First-principles data

Q: What does r²SCAN give for the (0001) facet of Zr₁₁N₁₂ (R-3m)?
A: The work function Φ is 5.50 eV.

Task: estimate the PBEsol result for the (110) surface of RhZnAl (I4mm).
Answer: work function Φ 4.83 eV